r²SCAN gives tetragonal ScTaCo₄Sn₂ (space group P4/mmm) a formation energy of -0.31 eV/atom.
HSE gives monoclinic KIrTlH₇ (space group Cm) a calculated least direct gap of 3.62 eV.